Computed values

When Hf2InC MAX phase is calculated with rVV10, the length of lattice vector a is 3.345 angstrom and the length of lattice vector c is 14.913 angstrom. When Hf2InC (P63/mmc) is measured, a = 3.3, c = 14.73 Å (MAX phase).
When NaCl-type KBr is calculated with PBE+D3, the optical permittivity ε_opt is 2.57. When KBr (Fm-3m) is measured, the electronic permittivity is 2.44.